Calculated properties

orthorhombic FHHgO (P2₁2₁2₁) by HSE06 → drain-induced barrier lowering of the n-type transistor 44 mV/V, mobility of electrons along the channel 28.8 cm²/(V s), rate at which polar phonons scatter the channel's electrons 151.1 per ps, subthreshold swing of the n-type transistor 69 mV per decade